First-principles data

ωB97M-V/SMD//B3LYP-D4 with no outer waters gives [GaF3(OH)(H2O)2]⁻ in aqueous solution (octahedral, spin multiplicity 1) a lowest Ga–F Wiberg bond index of 0.48, a largest Wiberg index of any bond between gallium and fluorine of 0.49, a Wiberg index for the gallium–hydroxide bond of 0.59, a smallest Wiberg bond order among the Ga–OH2 bonds of 0.24 and a largest Ga–water Wiberg bond order of 0.26.